Calculated properties

| crystal | system | method | remark | result |
|---|---|---|---|---|
| m-ZrO₂(1̄11), hydroxylated with 4.5 μ2-OH per nm², bearing the product of O-H* + MoO₂Br₂ → O-MoO₂Br* + HBr | H2 adsorbed, 1.33 nm² cell | transition-state theory on HSE06-D3(BJ)//r2SCAN+rVV10 | not checked against measurements | activation energy for molecular desorption from the Arrhenius equation at 250 °C 0.10 eV; log10 of the first-order rate constant for molecular desorption in s⁻¹ at 150 °C 12.7; log10 of the first-order rate constant for molecular desorption in s⁻¹ at 250 °C 12.9; log10 of the first-order rate constant for molecular desorption in s⁻¹ at 350 °C 13.0; log10 of the first-order rate constant for molecular desorption in s⁻¹ at 450 °C 13.1 |
| amorphous WO3 with 4.1 OH per nm² (a model of tungsten's native oxide), carrying the product of O-H* + Ru(dmpd)2 → O-Ru(dmpd)* + Hdmpd | H2 adsorbed, 1.46 nm² cell | transition-state theory on optB88-vdW//r2SCAN+rVV10 | not checked against measurements; one patch of a glass that a learned potential made; the precursor's own reaction is doubtful | activation energy for molecular desorption from the Arrhenius equation at 250 °C 0.30 eV; log10 of the first-order rate constant for molecular desorption in s⁻¹ at 150 °C 12.0; log10 of the first-order rate constant for molecular desorption in s⁻¹ at 250 °C 12.7 |
| bare W(110) | tris(methylcyclopentadienyl)yttrium adsorbed on a full inhibitor layer of (dimethylamino)trimethylsilane (bound by SiMe3(NMe2) → SiC5H14N* + ½ H2; 2.0 per nm²), less one molecule per cell,, 1.48 nm² cell | transition-state theory on optB88-vdW//r2SCAN+rVV10 | not checked against measurements; with estimated vibrations | activation energy for molecular desorption from the Arrhenius equation at 250 °C 2.47 eV; log10 of the first-order rate constant for molecular desorption in s⁻¹ at 150 °C -9.6; log10 of the first-order rate constant for molecular desorption in s⁻¹ at 250 °C -4.0; log10 of the first-order rate constant for molecular desorption in s⁻¹ at 350 °C -0.2 |
| pristine TiN(100) | Mo(CO)6 adsorbed on a full inhibitor layer of 1,2,4-triazole (bound by triazole → C2H2N3* + ½ H2; 5.6 per nm²), 1.78 nm² cell | transition-state theory on rev-vdW-DF2//r2SCAN+rVV10 | not checked against measurements; with estimated vibrations | activation energy for molecular desorption from the Arrhenius equation at 250 °C 0.43 eV; log10 of the first-order rate constant for molecular desorption in s⁻¹ at 150 °C 11.3; log10 of the first-order rate constant for molecular desorption in s⁻¹ at 250 °C 12.3; log10 of the first-order rate constant for molecular desorption in s⁻¹ at 350 °C 12.9 |
| pristine Ru(0001) | H2 adsorbed on a full inhibitor layer of CF3COOH (bound by CF3COOH → C2O2F3* + ½ H2; 6.3 per nm²), 1.57 nm² cell | transition-state theory on r2SCAN+rVV10 | this method missed its lab check on layers' densities and losses | activation energy for molecular desorption from the Arrhenius equation at 250 °C 0.54 eV; log10 of the pre-exponential factor for molecular desorption in s⁻¹ at 250 °C 15.3; log10 of the first-order rate constant for molecular desorption in s⁻¹ at 150 °C 8.9; log10 of the first-order rate constant for molecular desorption in s⁻¹ at 250 °C 10.1; log10 of the first-order rate constant for molecular desorption in s⁻¹ at 350 °C 11.0; log10 of the first-order rate constant for molecular desorption in s⁻¹ at 450 °C 11.5 |
| amorphous SiO₂ film surface with an areal OH density of 4.1/nm² | bis(ethylcyclopentadienyl)ruthenium adsorbed on a full inhibitor layer of phenol (bound by phenol + OH* → C6H5O* + H2O; 4.1 per nm²), 1.45 nm² cell | transition-state theory on HSE06-D3(BJ)//r2SCAN+rVV10 | not checked against measurements; one patch of a glass that a learned potential made; the slab has a lower form; with estimated vibrations | activation energy for molecular desorption from the Arrhenius equation at 250 °C 0.83 eV; log10 of the first-order rate constant for molecular desorption in s⁻¹ at 150 °C 8.4; log10 of the first-order rate constant for molecular desorption in s⁻¹ at 250 °C 10.3; log10 of the first-order rate constant for molecular desorption in s⁻¹ at 350 °C 11.5 |
| amorphous HfO₂ film surface with an areal OH density of 6.7/nm² | ZrCl4 adsorbed on a full inhibitor layer of (dimethylamino)trimethylsilane (bound by SiMe3(NMe2) + H* → SiC3H9* + C2H7N; 2.5 per nm²), 1.19 nm² cell | transition-state theory on HSE06-D3(BJ)//r2SCAN+rVV10 | not checked against measurements; one patch of a glass that a learned potential made; with estimated vibrations | activation energy for molecular desorption from the Arrhenius equation at 250 °C 1.47 eV; log10 of the first-order rate constant for molecular desorption in s⁻¹ at 150 °C 1.5; log10 of the first-order rate constant for molecular desorption in s⁻¹ at 250 °C 4.9; log10 of the first-order rate constant for molecular desorption in s⁻¹ at 350 °C 7.1 |
| bare Co(0001) | HfCl4 adsorbed on a full inhibitor layer of trimethoxy(propyl)silane (bound by Si(nPr)(OMe)3 → SiC6H15O3* + ½ H2; 1.4 per nm²), less one molecule per cell,, 1.47 nm² cell | transition-state theory on rev-vdW-DF2//r2SCAN+rVV10 | not checked against measurements; the inhibitors move aside, over an unknown barrier; with estimated vibrations | activation energy for molecular desorption from the Arrhenius equation at 250 °C 2.05 eV; log10 of the first-order rate constant for molecular desorption in s⁻¹ at 150 °C -6.9; log10 of the first-order rate constant for molecular desorption in s⁻¹ at 250 °C -2.2; log10 of the first-order rate constant for molecular desorption in s⁻¹ at 350 °C 0.9 |
| clean C54-TiSi₂(001) surface | H2O adsorbed on a full inhibitor layer of butylphosphonic acid (bound by BuPO3H2 → PC4H10O3* + H*; 3.8 per nm²), 1.57 nm² cell | transition-state theory on rev-vdW-DF2//r2SCAN+rVV10 | r2SCAN+rVV10 missed its lab check on layers' densities and losses; includes a rearrangement of the surface; the slab has a lower form | activation energy for molecular desorption from the Arrhenius equation at 250 °C 0.60 eV; log10 of the first-order rate constant for molecular desorption in s⁻¹ at 150 °C 9.6; log10 of the first-order rate constant for molecular desorption in s⁻¹ at 250 °C 11.0; log10 of the first-order rate constant for molecular desorption in s⁻¹ at 350 °C 11.9; log10 of the first-order rate constant for molecular desorption in s⁻¹ at 450 °C 12.6 |
| a-MoO₃ surface (4.1 OH nm⁻²) representing the native oxide of molybdenum | H2 adsorbed on a full inhibitor layer of bis(dimethylamino)dimethylsilane (bound by SiMe2(NMe2)2 + H* → SiC4H12N* + C2H7N; 2.0 per nm²), 1.46 nm² cell | transition-state theory on rev-vdW-DF2//r2SCAN+rVV10 | r2SCAN+rVV10 missed its lab check on layers' densities and losses; one patch of a glass that a learned potential made | activation energy for molecular desorption from the Arrhenius equation at 250 °C 0.03 eV; log10 of the first-order rate constant for molecular desorption in s⁻¹ at 150 °C 12.7; log10 of the first-order rate constant for molecular desorption in s⁻¹ at 250 °C 12.8; log10 of the first-order rate constant for molecular desorption in s⁻¹ at 350 °C 12.9; log10 of the first-order rate constant for molecular desorption in s⁻¹ at 450 °C 12.9 |
| amorphous Al2O3 with 7.2 OH per nm² | bis(acetylacetonato)dioxomolybdenum adsorbed on a full inhibitor layer of bis(dimethylamino)dimethylsilane (bound by SiMe2(NMe2)2 + H* → SiC4H12N* + C2H7N; 1.8 per nm²), 1.11 nm² cell | transition-state theory on ωB97M-V//r2SCAN+rVV10 | not checked against measurements; crowded by its periodic images; one patch of a glass that a learned potential made; the slab has a lower form; with estimated vibrations | activation energy for molecular desorption from the Arrhenius equation at 250 °C 0.75 eV; log10 of the first-order rate constant for molecular desorption in s⁻¹ at 150 °C 9.7; log10 of the first-order rate constant for molecular desorption in s⁻¹ at 250 °C 11.4; log10 of the first-order rate constant for molecular desorption in s⁻¹ at 350 °C 12.5 |
| hydroxylated rutile-type SnO₂(110) with 4.7 μ1-OH and 4.7 μ2-OH per nm² | bis(ethylcyclopentadienyl)ruthenium adsorbed on a full inhibitor layer of (dimethylamino)trimethylsilane (bound by SiMe3(NMe2) + H* → SiC3H9* + C2H7N; 2.3 per nm²), less one molecule per cell,, 1.29 nm² cell | transition-state theory on HSE06-D3(BJ)//r2SCAN+rVV10 | not checked against measurements; sensitive to the slab's thickness; with estimated vibrations | activation energy for molecular desorption from the Arrhenius equation at 250 °C 0.90 eV; log10 of the first-order rate constant for molecular desorption in s⁻¹ at 150 °C 7.5; log10 of the first-order rate constant for molecular desorption in s⁻¹ at 250 °C 9.6; log10 of the first-order rate constant for molecular desorption in s⁻¹ at 350 °C 10.9 |
| amorphous Si3N4 with 4.3 NH2 and 4.3 NH per nm² | tricarbonyl(trimethylenemethane)ruthenium adsorbed on a full inhibitor layer of phenol (bound by phenol → C6H5O* + H*; 1.7 per nm²), less one molecule per cell,, 1.16 nm² cell | transition-state theory on optB88-vdW//r2SCAN+rVV10 | not checked against measurements; one patch of a glass that a learned potential made; the slab has a lower form; with estimated vibrations | activation energy for molecular desorption from the Arrhenius equation at 250 °C 0.82 eV; log10 of the first-order rate constant for molecular desorption in s⁻¹ at 150 °C 7.8; log10 of the first-order rate constant for molecular desorption in s⁻¹ at 250 °C 9.6; log10 of the first-order rate constant for molecular desorption in s⁻¹ at 350 °C 10.9 |
| molybdenum (110) surface with an ordered (2×1) oxygen adlayer in three-fold hollows at half-monolayer coverage | bis(ethylcyclopentadienyl)ruthenium adsorbed on a full inhibitor layer of (dimethylamino)trimethylsilane (bound by SiMe3(NMe2) → SiC3H9* + C2H6N*; 1.1 per nm²), 1.82 nm² cell | transition-state theory on rev-vdW-DF2//r2SCAN+rVV10 | not checked against measurements; with estimated vibrations | activation energy for molecular desorption from the Arrhenius equation at 250 °C 0.67 eV; log10 of the first-order rate constant for molecular desorption in s⁻¹ at 150 °C 10.2; log10 of the first-order rate constant for molecular desorption in s⁻¹ at 250 °C 11.7; log10 of the first-order rate constant for molecular desorption in s⁻¹ at 350 °C 12.8 |
| (0001) facet of hexagonal La₂O₃ bearing 10.0 hydroxyl (OH) groups per square nanometer | MoO2Cl2 adsorbed on a full inhibitor layer of aniline (bound by aniline + OH* → C6H6N* + H2O; 3.3 per nm²), less one molecule per cell,, 1.20 nm² cell | transition-state theory on HSE06-D3(BJ)//r2SCAN+rVV10 | not checked against measurements; the slab has a lower form; the surface has many forms, and lower ones may exist; with estimated vibrations | activation energy for molecular desorption from the Arrhenius equation at 400 °C 1.60 eV; log10 of the first-order rate constant for molecular desorption in s⁻¹ at 250 °C 3.0; log10 of the first-order rate constant for molecular desorption in s⁻¹ at 400 °C 6.4; log10 of the first-order rate constant for molecular desorption in s⁻¹ at 550 °C 8.6 |